First-principles data

compound	case	method	remark	intrinsic coercive field from the maximum slope of the switching path, forward [MV/cm]	intrinsic E$_{c}$ from the steepest slope of the path (backward) [MV/cm]
polar orthorhombic (Pca21) HfO2 with Al on 6.25% of the cation sites and Ta on 6.25% of the cation sites	stress-free, one quasi-random Hf28Al2Ta2O64 cell, uniform polarization reversal through the tetragonal structure	LDA	the same calculation in r2SCAN+rVV10 missed its lab check; the tetragonal structure is distorted; real films switch at far lower fields	14.1	16.5
wz-AlN	(0001) thin film, in-plane biaxial strain +1%, homogeneous ferroelectric switching along the path through the planar h-BN-like configuration	r²SCAN+rVV10	this method missed its lab check; real films switch at far lower fields	35.4	35.5
polar o-ZrO$_{2}$ (Pca21) with 12.5% Y on the cation sublattice, 3.12% compensating vacancies on the O sublattice and sequential dopant filling of neighboring cation planes normal to the a axis	zero stress, Zr$_{28}$Y$_{4}$O$_{62}$ supercell, homogeneous polarization switching via the tetragonal phase	r²SCAN	the same calculation in r2SCAN+rVV10 missed its lab check; the polar phase is strongly distorted; includes an atom's hop to another site; real films switch at far lower fields	9.8	7.8
Sc-doped wurtzite GaN with Sc on 50% of cation sites	biaxially strained (+3%) (0001) film, single Ga$_{24}$Sc$_{24}$N$_{48}$ SQS, coherent polarization reversal through the layered hexagonal phase	r²SCAN	the same calculation in r2SCAN+rVV10 missed its lab check; real films switch at far lower fields	8.9	8.7
polar orthorhombic HfO$_{2}$ (space group 29) with a cation-site Sn fraction of 12.5%	stress-free cell, one SQS of composition Hf$_{28}$Sn$_{4}$O$_{64}$, uniform +P to -P reversal, polar ↔ spacer layers	LDA	the same calculation in r2SCAN+rVV10 missed its lab check; real films switch at far lower fields	15.5	15.1
ZrO$_{2}$:Ca (Pca2₁, 3.12% cation-site substitution, 1.56% of O sites vacant for charge balance)	stress-free cell, one SQS of composition Zr$_{31}$CaO$_{63}$, uniform +P to -P reversal, polar ↔ spacer layers	GGA-PBEsol	the same calculation in r2SCAN+rVV10 missed its lab check; real films switch at far lower fields	7.8	7.1
polar orthorhombic (Pca21) ZrO$_{2}$ with 6.25% Ge on the cation sites, the dopants filling adjacent cation planes in turn, normal to the b axis	zero stress, Zr$_{30}$Ge$_{2}$O$_{64}$ supercell, homogeneous polarization switching via the tetragonal phase	r²SCAN+rVV10	this method missed its lab check; the path passes a structure below both polar states; real films switch at far lower fields	10.6	10.5
polar orthorhombic (Pca21) ZrO$_{2}$ with Y on 12.5% of the cation sites and Ta on 12.5% of the cation sites	zero stress, single Zr$_{24}$Y$_{4}$Ta$_{4}$O$_{64}$ SQS, homogeneous polarization switching via Pbcm, O ions crossing the cation planes	GGA-PBEsol	the same calculation in r2SCAN+rVV10 missed its lab check; real films switch at far lower fields	14.7	15.7
polar orthorhombic (Pca21) Hf0.5Zr0.5O2 with La on 6.25% of the cation sites and compensating vacancies on 1.56% of the O sites	(001) film at -1% biaxial strain, one quasi-random Hf15Zr15La2O63 cell, uniform polarization reversal through the tetragonal structure	GGA-PBEsol	the same calculation in r2SCAN+rVV10 missed its lab check; the tetragonal structure is distorted; real films switch at far lower fields	16.7	8.4
B-doped wurtzite GaN with B on 4.17% of cation sites	cell relaxed to zero stress, single Ga$_{46}$B$_{2}$N$_{48}$ SQS, all units switched together via the layered hexagonal phase	GGA-PBEsol	the same calculation in r2SCAN+rVV10 missed its lab check; real films switch at far lower fields	37.0	37.2
polar orthorhombic (Pca21) Hf0.5Zr0.5O2 with W on 12.5% of the cation sites and compensating vacancies on 6.25% of the cation sites	stress-free, one quasi-random Zr14Hf12W4O64 cell, uniform polarization reversal with the polar and spacer layers swapping roles	r²SCAN+rVV10	this method missed its lab check; the polar phase is strongly distorted; real films switch at far lower fields	13.6	4.1
Pca2_1 HfO$_{2}$:Sc with 6.25% Sc on the cation sublattice and 1.56% compensating plus 3.12% uncompensated V_O on the O sublattice	zero stress, single Hf$_{30}$Sc$_{2}$O$_{61}$ SQS, homogeneous polarization switching via Pbcm, O ions crossing the cation planes	LDA	the same calculation in r2SCAN+rVV10 missed its lab check; real films switch at far lower fields	17.4	16.8
Sc-doped wurtzite AlN with Sc on 33.3% of cation sites	biaxially strained (+2%) (0001) film, single Al$_{32}$Sc$_{16}$N$_{48}$ SQS, coherent polarization reversal through the layered hexagonal phase	r²SCAN	the same calculation in r2SCAN+rVV10 missed its lab check; real films switch at far lower fields	14.6	14.5
ZrO$_{2}$:Fe (Pca2₁, 6.25% cation-site substitution, 1.56% of O sites vacant for charge balance)	zero stress, single Zr$_{30}$Fe$_{2}$O$_{63}$ SQS, homogeneous polarization switching via Pbcm, O ions crossing the cation planes	GGA-PBEsol	the same calculation in r2SCAN+rVV10 missed its lab check; real films switch at far lower fields	13.2	12.7
wurtzite GaN with Mg on 12.5% of the cation sites and Si on 12.5% of the cation sites	stress-free, one quasi-random Ga36Mg6Si6N48 cell, uniform polarization reversal through the layered hexagonal structure	r²SCAN	the same calculation in r2SCAN+rVV10 missed its lab check; real films switch at far lower fields	43.3	43.1
polar orthorhombic HfO$_{2}$ (space group Pca2₁)	(111) film, ε$_{biax}$ = +2%, homogeneous ferroelectric switching, oxygen-crossing path, Pbcm intermediate structure	r²SCAN+rVV10	this method missed its lab check; real films switch at far lower fields	18.0	18.0
polar orthorhombic (Pca21) ZrO$_{2}$ with In on 3.12% of the cation sites and Ta on 3.12% of the cation sites	stress-free cell, one SQS of composition Zr$_{30}$InTaO$_{64}$, uniform +P to -P reversal, polar ↔ spacer layers	GGA-PBEsol	the same calculation in r2SCAN+rVV10 missed its lab check; another path to the same state is lower; real films switch at far lower fields	14.4	14.3
Hf$_{0.5}$Zr$_{0.5}$O$_{2}$:Mg (Pca2₁, 3.12% cation-site substitution, 1.56% of O sites vacant for charge balance)	(111) film with ε$_{xx}$ = ε$_{yy}$ = +2% in the film plane, one Zr$_{16}$Hf$_{15}$MgO$_{63}$ SQS supercell, homogeneous reversal, former spacer layers carrying the polarization afterwards and former polar layers acting as spacers	r²SCAN+rVV10	this method missed its lab check; another path to the same state is lower; real films switch at far lower fields	13.3	11.7
polar orthorhombic (Pca21) ZrO2 with Ce on 6.25% of the cation sites	(001) film at -1% biaxial strain, one quasi-random Zr30Ce2O64 cell, uniform polarization reversal with oxygen crossing the cation planes, through Pbcm	r²SCAN+rVV10	this method missed its lab check; real films switch at far lower fields	14.0	13.9
polar o-phase of ZrO$_{2}$ (Pca2_1) with Si substituting 3.12% of the cations and 1.56% of the O sites left vacant without charge compensation	zero stress, single Zr$_{31}$SiO$_{63}$ SQS, homogeneous polarization switching via Pbcm, O ions crossing the cation planes	r²SCAN+rVV10	this method missed its lab check; real films switch at far lower fields	14.5	15.5
La-doped wurtzite Al$_{0.75}$Sc$_{0.25}$N with La on 8.33% of cation sites	biaxially strained (+1%) (0001) film, single Al$_{32}$Sc$_{12}$La$_{4}$N$_{48}$ SQS, coherent polarization reversal through the layered hexagonal phase	GGA-PBEsol	the same calculation in r2SCAN+rVV10 missed its lab check; real films switch at far lower fields	21.6	20.7
polar orthorhombic (Pca21) HfO2 with Lu on 3.12% of the cation sites and Nb on 3.12% of the cation sites	stress-free, one quasi-random Hf30LuNbO64 cell, uniform polarization reversal with the polar and spacer layers swapping roles	r²SCAN+rVV10	this method missed its lab check; another path to the same state is lower; real films switch at far lower fields	16.1	16.4
Ca and Hf co-doped wurtzite AlN (16.7% and 16.7% of cation sites, respectively)	cell relaxed to zero stress, single Al$_{32}$Ca$_{8}$Hf$_{8}$N$_{48}$ SQS, all units switched together via the layered hexagonal phase	LDA	the same calculation in r2SCAN+rVV10 missed its lab check; real films switch at far lower fields	16.0	15.2
wurtzite GaN in which Be replaces 2.08% of the cations and O replaces 2.08% of the anions	cell relaxed to zero stress, single Ga$_{47}$BeN$_{47}$O SQS, all units switched together via the layered hexagonal phase	GGA-PBEsol	the same calculation in r2SCAN+rVV10 missed its lab check; real films switch at far lower fields	37.4	37.1
polar orthorhombic ZrO$_{2}$ (space group 29) with a cation-site Si fraction of 3.12%	fully relaxed, one Zr$_{31}$SiO$_{64}$ SQS, uniform switching through the tetragonal P4_2/nmc structure	r²SCAN+rVV10	this method missed its lab check; the path passes a structure below both polar states; real films switch at far lower fields	7.4	7.4
HfO$_{2}$ in the polar orthorhombic Pca2_1 structure with Si replacing 6.25% of the cations, the dopants filling adjacent (001) cation planes of the polar phase in turn	zero stress, Hf$_{30}$Si$_{2}$O$_{64}$ supercell, homogeneous switching via Pbcm with O atoms crossing the cation planes	GGA-PBEsol	the same calculation in r2SCAN+rVV10 missed its lab check; real films switch at far lower fields	25.3	25.8
polar orthorhombic HfO$_{2}$ whose cation sites are 3.12% Gd and 3.12% Sc, with 1.56% of the O sites vacant to compensate	zero stress, single Hf$_{30}$GdScO$_{63}$ SQS, homogeneous polarization switching via Pbcm, O ions crossing the cation planes	r²SCAN+rVV10	this method missed its lab check; real films switch at far lower fields	18.3	18.2
polar orthorhombic HfO$_{2}$ (space group 29) with a cation-site Ti fraction of 3.12%	fully relaxed, one Hf$_{31}$TiO$_{64}$ SQS, uniform switching through the tetragonal P4_2/nmc structure	GGA-PBEsol	the same calculation in r2SCAN+rVV10 missed its lab check; real films switch at far lower fields	16.9	17.2
Mg and Si co-doped wurtzite AlN (16.7% and 16.7% of cation sites, respectively)	cell relaxed to zero stress, single Al$_{32}$Mg$_{8}$Si$_{8}$N$_{48}$ SQS, all units switched together via the layered hexagonal phase	r²SCAN+rVV10	this method missed its lab check; real films switch at far lower fields	33.2	33.1
B-doped wurtzite Al$_{0.67}$Sc$_{0.33}$N with B on 8.33% of cation sites	biaxially strained (-3%) (0001) film, single Al$_{28}$Sc$_{16}$B$_{4}$N$_{48}$ SQS, coherent polarization reversal through the layered hexagonal phase	r²SCAN	the same calculation in r2SCAN+rVV10 missed its lab check; real films switch at far lower fields	32.9	30.9
Ga-doped wurtzite Al$_{0.67}$Sc$_{0.33}$N with Ga on 50% of cation sites	cell relaxed to zero stress, single Ga$_{24}$Sc$_{16}$Al$_{8}$N$_{48}$ SQS, all units switched together via the layered hexagonal phase	r²SCAN	the same calculation in r2SCAN+rVV10 missed its lab check; real films switch at far lower fields	19.9	19.9
Zn and Si co-doped wurtzite Al$_{0.75}$Sc$_{0.25}$N (2.08% and 2.08% of cation sites, respectively)	cell relaxed to zero stress, single Al$_{34}$Sc$_{12}$SiZnN$_{48}$ SQS, all units switched together via the layered hexagonal phase	r²SCAN+rVV10	this method missed its lab check; real films switch at far lower fields	18.0	17.1